With r2SCAN with independent particles and HSE06's gap, where absorption reaches 1 per μm, we obtain for orthorhombic YGaN2 [Pna2_1, orthorhombic] an absorption onset (α = 1 μm⁻¹) of 3.69 eV.

With r2SCAN with independent particles and HSE06's gap, where absorption reaches 1 per μm, we obtain for monoclinic CuHgInTe3 [Cm, monoclinic] an absorption onset (α = 1 μm⁻¹) of 0.78 eV.

With r2SCAN with independent particles and HSE06's gap, where absorption reaches 1 per μm, we obtain for orthorhombic Nd3NS3 [Pnma, orthorhombic] (remark: 0.66 eV above the gap) an absorption onset (α = 1 μm⁻¹) of 2.56 eV.

With r2SCAN with independent particles and HSE06's gap, where absorption reaches 1 per μm, we obtain for β-MgMoO4 (remark: by direct transitions alone, 0.13 eV above the indirect gap) an absorption onset (α = 1 μm⁻¹) of 5.52 eV.

Calculations on tetragonal SrSn3Te4 [P4/mmm, tetragonal] with r2SCAN+rVV10 with independent particles and HSE06's gap, where absorption reaches 1 per μm yield an absorption onset (α = 1 μm⁻¹) of 0.69 eV.

With r2SCAN with independent particles and HSE06's gap, where absorption reaches 1 per μm, we obtain for cubic CdSc2S4 [Fd-3m, cubic] (gap: HSE06, wavelength: 589, thickness: 500) an absorption onset (α = 1 μm⁻¹) of 2.16 eV.

With r2SCAN+U with independent particles and r2SCAN+U's gap, where absorption reaches 1 per μm, we obtain for triclinic FeTiO3 [P-1, triclinic] (gap: own, wavelength: 589, thickness: 500) (remark: by direct transitions alone, 0.07 eV above the indirect gap) an absorption onset (α = 1 μm⁻¹) of 2.06 eV.

With r2SCAN with independent particles and G0W0's gap, where absorption reaches 1 per μm, we obtain for orthorhombic Na5AsSe4Br2 [Amm2, orthorhombic] (gap: G0W0, wavelength: 589, thickness: 500) (remark: 0.50 eV above the gap) an absorption onset (α = 1 μm⁻¹) of 3.65 eV.